We ran DFT-PBE on a sheet of WSe2 and found that its mean 2D Young's modulus is 116.0 N/m. We ran PET-OMat-S (machine-learned potential) on a 2D sheet of GeSb₂Te₄ and found that its mean 2D Young's modulus is 55.09 N/m. When a sheet of MoSe2 is calculated with GFN1-xTB (tight binding), the mean 2D Young's modulus is 74.27 N/m. We ran r2SCAN+D3(BJ) on a 2D sheet of BN and found that its mean 2D Young's modulus is 290.4 N/m. We ran DFT-PBE on a 2D sheet of BSb and found that its mean 2D Young's modulus is 87.72 N/m. When a 2D sheet of PbSe is calculated with DFT-PBE, the mean 2D Young's modulus is 18.02 N/m. We ran MACE-MPA-0+D3(BJ) (machine-learned potential) on a 2D sheet of InS and found that its mean 2D Young's modulus is 60.40 N/m. When a sheet of HfSSe is calculated with DFT-PBEsol, the mean 2D Young's modulus is 74.67 N/m. When a 2D sheet of ZrS₂ is calculated with DFT-PBE, the mean 2D Young's modulus is 75.95 N/m. We ran DFT-r2SCAN on a 2D sheet of WSeTe and found that its mean 2D Young's modulus is 107.2 N/m. When a 2D sheet of Ga₂SeS is calculated with PET-OMAD-S (machine-learned potential), the mean 2D Young's modulus is 70.37 N/m. When a 2D sheet of NiO is calculated with PET-OMat-S (machine-learned potential), the mean 2D Young's modulus is 83.76 N/m. We ran DFT-PBE on a 2D sheet of GeSb₂STe₃ and found that its mean 2D Young's modulus is 79.94 N/m. When a 2D sheet of TiZrSnSe₆ is calculated with DFT-PBEsol, the mean 2D Young's modulus is 46.42 N/m. When a 2D sheet of GaS is calculated with DFT-PBE, the mean 2D Young's modulus is 77.99 N/m. We ran PW91 on a sheet of WS2 and found that its mean 2D Young's modulus is 137.6 N/m.